Computed values

| Formula | Symmetry | System | Theory | Result |
|---|---|---|---|---|
| MnNi2S6 | C2/m | sheet, 2 layers | HISS | electron affinity χ 5.64 eV |
| MgHg2Se2S | P1 | - | r2SCAN+rVV10+SOC | formation energy -0.67 eV per atom |